Formula & Symmetry & Case & Method & Remark & Result & observed \\
\hline
ordered Hf0.75Ti0.25O2 & P4/mmm & - & DFT (PBE) & - & mean atomic volume 11 A^3/atom & - \\
cubic double perovskite strontium chromium rhenium oxide & - & - & DFT (PBEsol) & doubtful & mean atomic volume 11 A^3/atom & - \\
GaCd2CuS4 & I-42m & - & PET-MAD-S 1.6 (machine-learned potential) & - & mean atomic volume 22 A^3/atom & - \\
Sn3Ba & Pm-3m & - & WC & doubtful & density of states within about 0.2 eV of the Fermi energy 0.347 states/eV per atom; mean Fermi speed 5.135 10⁵ m/s & - \\
AlN (aluminum nitride) & - & +1.6% biaxial strain in the (10-10) plane, other dimensions held & GLLB-SC & - & calculated direct gap Eg,dir 6.152 eV & unstrained AlN (2H, P63mc): band gap 6.2 eV (300 K) \\
ordered Si0.5Ge0.5 & P63mc & on the lattice of SiSn & DFT-LDA & doubtful & C44 34.75 GPa; Poisson's ratio from the Hill-averaged bulk and shear moduli -0.046; longitudinal sound speed in the polycrystalline material 4.912 km/s; transverse wave speed cT in a polycrystalline solid 3.548 km/s; Debye temperature from elastic constants 384.4 K & - \\
Al3Pt5 & Pbam & -2.4% biaxial strain in the (001) plane & MEAM (force field) & - & mean atomic volume 14 A^3/atom & - \\
ZrH2 (zirconium dihydride) & Fm-3m & on the lattice of TiH2 & DFT (PBE) & - & mean NN distance 1.915 Å; average Zr-site bond length (8 nearest neighbors) 1.915 Å & - \\